Simulation summary

We ran a mean-field microkinetic model on rev-vdW-DF2 (worse than guessing on published processes) on thermal ALD of TiSi2 films on a (021)-oriented, Si-terminated C49-TiSi2 substrate (axes a < c < b) by successive exposures to Ti(CH3)Cl3 and SiH3CH3 (doses: 10 Pa for 2 s then 100 Pa for 10 s, with 5 s purges) (remark: this model missed its lab check; the model has no sink for the precursor's carbon, so any that stays limits growth; saturation is unsure, as dense layers rebuild the surface; no growth of TiSi2, with solid C favoured; that may be false, as this functional puts deposition too far uphill) and found that its net Si loading per cycle at T = 400 °C is 0.00 atoms/nm² and its net Ti loading per cycle at T = 400 °C is 0.00 atoms/nm².
We ran a mean-field microkinetic model on optB88-vdW//rev-vdW-DF2 (worse than guessing on published processes) on Ti5Si3-on-Ti5Si3(0001) thermal ALD (Si/Ti-terminated starting surface, TiF4 pulse then SiH2Cl2 pulse) (doses: 10 Pa for 2 s then 100 Pa for 10 s, with 5 s purges) (remark: this model missed its lab check; some by-products' volatility is assumed; etching; that may be false, as this functional puts deposition too far uphill; the amount may depend on the film's assumed reach) and found that its net Si loading per cycle at T = 300 °C is -5.6 atoms/nm², its net Ti loading per cycle at T = 300 °C is -9.3 atoms/nm², its net Si loading per cycle at T = 400 °C is -5.6 atoms/nm² and its net Ti loading per cycle at T = 400 °C is -9.4 atoms/nm².